Computed values

[r2SCAN on HSE06 geometries] rutile GeO2, rhodium on the germanium site, charge 0, spin 1/2, about D2h symmetry, nucleus: O with 2 Ge at 1.86 to 1.89 Å and 1 Rh at 1.95 Å, 1.95 Å from the atom with the most spin, mean of 4 alike (remark: in a test radical the isotropic part was over 25% off the all-electron value): a_iso(¹⁷O) = -5.32 MHz, A_dip(¹⁷O) (A∥ = A_iso + 2A_dip) = -7.59 MHz
[PBEsol on HSE06 geometries] ferroelectric orthorhombic HfO2, pair made of carbon on the oxygen site and fluorine on the oxygen site, charge +2, spin 1/2, on the O site with 3 Hf at a mean 2.10 Å and the O site with 3 Hf at a mean 2.10 Å, about C1 symmetry, nucleus: O with 1 C at 1.43 Å and 2 Hf at 2.06 to 2.19 Å, 1.43 Å from the atom with the most spin (remark: the electron may be partly the host's own): a_iso(¹⁷O) = -8.83 MHz, A_dip(¹⁷O) (A∥ = A_iso + 2A_dip) = -24.0 MHz, oxygen-17 quadrupole coupling constant (QCC) = -6.33 MHz, net spin within the atom's Voronoi cell = 0.145 electrons
[DFT-HSE06] HfZrO4 [Pc], F on O's site next to W on Hf's site, polar orthorhombic phase, Hf and Zr in alternate (001) planes, charge +1, spin 1, on the O site with 2 Hf and 1 Zr at a mean 2.11 Å, about C1 symmetry, nucleus: O with 1 W at 2.07 Å, 2 Zr at 2.15 to 2.28 Å and 1 Hf at 2.23 Å, 2.07 Å from the atom with the most spin: a_iso(¹⁷O) = 1.19 MHz, A_dip(¹⁷O) (A∥ = A_iso + 2A_dip) = 2.17 MHz, net spin within the atom's Voronoi cell = 0.065 electrons, net p-electron spin within the atom's projector augmented-wave sphere = 0.017 electrons
[DD-PBE0 on HSE06 geometries] alpha-Al2O3 [R-3c], Y on Al's site next to Y on Al's site, charge +1, spin 1/2, about C1 symmetry, nucleus: O with 4 Al at 1.86 to 1.99 Å, 2.57 Å from the atom with the most spin: a_iso(¹⁷O) = -6.69 MHz, A_dip(¹⁷O) (A∥ = A_iso + 2A_dip) = -7.38 MHz, oxygen-17 quadrupole coupling constant (QCC) = 1.90 MHz, net spin within the atom's Voronoi cell = 0.039 electrons
[r2SCAN on HSE06 geometries] baddeleyite (ZrO2), pair made of lanthanum on the zirconium site and silicon on the zirconium site, charge 0, spin 1/2, about C1 symmetry, nucleus: O with 1 O at 2.13 Å and 3 Zr at 2.19 to 2.27 Å, with the most spin (remark: a lower, rearranged state exists; in a test radical the isotropic part was over 25% off the all-electron value): a_iso(¹⁷O) = -102 MHz, A_dip(¹⁷O) (A∥ = A_iso + 2A_dip) = -105 MHz
[DD-PBE0 on HSE06 geometries] beta-Ga2O3 [C2/m], potassium on the gallium site, charge +2, spin 2, on the Ga site with 4 O at a mean 1.84 Å, about C1 symmetry, nucleus: O with 2 Ga at 1.97 to 1.99 Å and 1 K at 2.23 Å, with the most spin (remark: a lower, rearranged state exists; the ground state is unsure): a_iso(¹⁷O) = -12.7 MHz, A_dip(¹⁷O) (A∥ = A_iso + 2A_dip) = -33.0 MHz, oxygen-17 quadrupole coupling constant (QCC) = -13.8 MHz, net spin within the atom's Voronoi cell = 0.862 electrons
[PBEsol on HSE06 geometries] hafnon (HfSiO4), copper on the hafnium site, charge -2, spin 1/2, about C2v symmetry, nucleus: O with 1 Si at 1.62 Å, 1 Cu at 2.06 Å and 1 Hf at 2.19 Å, 2.06 Å from the atom with the most spin, mean of 2 alike: a_iso(¹⁷O) = -52.1 MHz, A_dip(¹⁷O) (A∥ = A_iso + 2A_dip) = -10.8 MHz, oxygen-17 quadrupole coupling constant (QCC) = 3.57 MHz, net spin within the atom's Voronoi cell = 0.066 electrons